First-principles data

orthorhombic CsPbI3 in #63, temperature: 200 | Boltzmann equation in r2SCAN+rVV10 | average lattice thermal conductivity at 200 K from the Boltzmann transport equation with r2SCAN 0.68 W/mK | lowest directional κ_L at 200 K (r2SCAN, phonon BTE) 0.43 W/mK | κ_L anisotropy (max/min) at 200 K from the r²SCAN phonon BTE 1.93 | mean relative phonon linewidth at 200 K (BTE, r2SCAN) 3.9 % | off-diagonal fraction κ_OD/κ_L at 200 K (BTE, r2SCAN) 15 %
LaIr2Si in I41/amd | PBE | formation energy per atom -0.98 eV/atom